We ran optB88-vdW on As$_{\mathrm{Sn}}$ in La-Sc-Ni-Sn compound LaScNi$_2$Sn$_2$ (space group P$\bar{3}$m1) (As doping level: 12.5%) and found that its density of states within about 0.4 eV of the Fermi level is 0.609 states/eV per atom. We ran DFT-r2SCAN on Sc$_{\mathrm{Ti}}$ in Ti-Ga compound TiGa$_6$ (space group P6$_3$/mmc) (1 out of 6) and found that its density of states within about 0.4 eV of the Fermi level is 0.354 states/eV per atom. When the (100) GeSi$_5$ surface (space group Pmn2$_1$) (H-capped slab of thickness 7.7 Å) is calculated with DFT-r2SCAN, the electron affinity is 3.4 eV. We ran DFT-PBEsol on the (010) NaMoO$_3$F surface (space group P2$_1$/m) (d$_{slab}$ = 7.4 Å) and found that its surface energy is 0.3 J/m2. When the (100) MgZn$_2$S$_2$Se surface (space group Imm2) (d$_{slab}$ = 3.9 Å) is calculated with BEEF-vdW, the ionization energy is 6.4 eV. When Mn3FeB4 (space group Pc) is calculated with DFT-r2SCAN, the net moment is 1.0 μB/atom. When the (010) surface of Mo2AsS2 (space group P21/m) (6.3 Å film) is calculated with DFT-r2SCAN, the surface energy is 1.2 J/m2. We ran r2SCAN+SOC on the (100) face of Au-Ga-Sn compound Au$_3$GaSn (space group P2$_1$/m) (d$_{slab}$ = 10.9 Å) and found that its work function is 4.6 eV. When Hf3ZrCo4Ni4Zn4 (space group P-43m) is calculated with DFT-r2SCAN, the theoretical band gap is 0.0 eV. When C$_{\mathrm{N}}$ (site 1 of 2) in yttrium zirconium nitride (Y$_5$ZrN$_6$) (space group C2/m) (1 out of 18) is calculated with optPBE-vdW, the substitution energy is 2.7 eV. When Bi$_{\mathrm{Sn}}$ (site 3 of 6) in SiSn (space group Pm) (1 out of 12) is calculated with DFT (LDA) (remark: doubtful: it includes the strain energy of another functional's geometry), the substitution energy is 0.6 eV. We ran HSEsol on the (0001) surface of Cu3Si (space group P63/mmc) (4.1 Å film) and found that its theoretical band gap is 0.0 eV.